Task: estimate the HSE06 result for a tin-for-thallium substitution in Tl2PdCl6 (space group Fm-3m, cubic) (1 out of 8).
Answer: theoretical largest gap near EF 1.708 eV and theoretical HOMO-LUMO energy gap ΔEHL 0.000 eV

Q: What does PBEsol give for BiLi9Sb2(001) surface (space group Immm, orthorhombic) (20.8 Å thick)?
A: The ionization energy is 3.8 eV.

Task: estimate the HSE06 result for Ge substituting for P (site 3 of 10) in SrSi7P10 (space group P1) (1 in 20) (remark: doubtful: it includes the strain energy of another functional's geometry).
Answer: substitution energy 1.6 eV

Task: estimate the PET-OMat-S (machine-learned potential) result for AgZrHf(110) surface (space group I4mm, tetragonal) (9.0 Å thick).
Answer: surface energy γ 1.7 J/m2

Task: estimate the r2SCAN+D3(BJ) result for Y2La3Se6 (space group C2/m, monoclinic).
Answer: lattice constant a 7.265 Å, cell parameter along the b axis 4.195 Å and cell length c 20.50 Å

Q: What does r2SCAN give for a niobium-for-titanium substitution in δ′-Ti2N (space group I41/amd, tetragonal) (1 out of 20)?
A: The lattice constant a is 4.140 Å, the cell length c is 8.849 Å, the mean dopant-site bond length (CN = 3) is 2.145 Å and the volume change per atom is 0.508 %.

Task: estimate the BEEF-vdW result for the (001) surface of NiAl3 (space group Pnma) (9.6 Å film).
Answer: WF 4.2 eV

Task: estimate the PBEsol result for the (110) surface of FeNiCu2 (space group P4mm) (3.5 Å film).
Answer: density of states N(E) averaged over approximately EF ± 0.2 eV 0.856 states/eV per atom, spin polarization around the Fermi energy -68.22 % and largest single-site spin moment (m_max) 2.842 μ_B

Task: estimate the GAM result for a neutral germanium monovacancy in a sheet of CuGeO3 (30-atom supercell) (remark: not the ground state; doubtful).
Answer: ionization energy 6.8 eV

Q: What does LAK give for a neutral aluminum monovacancy in Al2O3 (space group Cm, monoclinic) (30-atom supercell)?
A: The net spin magnetic moment per cell is 3 μ_B and the largest single-site spin moment (m_max) is 0.804 μ_B.

Q: What does PBEsol give for ZnCu2I4(101) surface (space group I-42m, tetragonal) (10.6 Å thick)?
A: The conduction band minimum below the vacuum level is 3.1 eV.

Q: What does BEEF-vdW give for CoPTe (space group Pmn21, orthorhombic)?
A: The density of states N(E) averaged over approximately EF ± 0.2 eV is 0.221 states/eV per atom.

Q: What does SevenNet-0 (machine-learned potential) give for neutral antisite molybdenum on the tantalum sublattice (next to 4 Mo and 4 Ta) in MoTa3 (space group Fm-3m, cubic) (supercell of 32 atoms, under tantalum-rich conditions)?
A: The formation energy E_f is 0.2 eV.

Q: What does r2SCAN+rVV10 give for δ-Al3Pd2 (space group P-3m1, trigonal)?
A: The formation energy from the elements is -0.8 eV atom⁻¹.

Task: estimate the r2SCAN result for neutral antisite indium on the gallium sublattice (site 4 of 4) in Ga7InP8 (space group Amm2, orthorhombic) (32-atom supercell).
Answer: mean radial displacement of the defect's first coordination shell (positive outward) 0.129 Å and largest displacement of a host atom 0.130 Å

Q: What does LDA give for In substituting for Pb in SbPbF7 (space group P-1) (1 in 4)?
A: The net spin magnetic moment per cell is 1 μ_B and the largest single-site spin moment (m_max) is 0.797 μ_B.

Q: What does r2SCAN+rVV10 give for TaFeMg2O6 (space group R3, rhombohedral) (remark: not the ground state)?
A: The theoretical largest gap near EF is 1.890 eV and the theoretical HOMO-LUMO energy gap ΔEHL is 1.890 eV.

Task: estimate the HSE06 result for the (11-20) surface of FrLuSe2 (space group R-3m) (4.1 Å film).
Answer: ionization energy 5.4 eV

Q: What does PBEsol give for Zn5MnHf6(001) surface (space group Immm, orthorhombic) (20.5 Å thick)?
A: The theoretical band gap is 0.0 eV.

Q: What does PBEsol give for Zn5Au2Ca(010) surface (space group Immm, orthorhombic) (11.1 Å thick)?
A: The WF is 4.0 eV.

Q: What does LDA give for a neutral indium monovacancy (site 6 of 6) in In6N5As (space group P3m1, trigonal) (36-atom supercell) (remark: doubtful: the moment doesn't fit the electron count, so bands are partly filled on this k-mesh)?
A: The theoretical HOMO-LUMO energy gap ΔEHL is 0.000 eV.

Q: What does r2SCAN give for the (11-20) surface of CaHSBr (space group P63mc) (6.5 Å film)?
A: The surface energy γ is 0.4 J/m2.

Q: What does r2SCAN give for a mercury-for-copper substitution in chalcopyrite AlCuS2 (space group I-42d, tetragonal) (25% Hg doping)?
A: The lattice constant a is 5.473 Å, the cell length c is 10.52 Å, the mean dopant-site bond length (CN = 4) is 2.679 Å and the volume change per atom is 7.280 %.

Q: What does r2SCAN give for Y substituting for In in corundum-type In2O3 (space group R-3c) (1 in 12)?
A: The lattice constant a is 5.529 Å, the cell length c is 14.62 Å, the mean dopant-site bond length (CN = 6) is 2.270 Å and the volume change per atom is 1.186 %.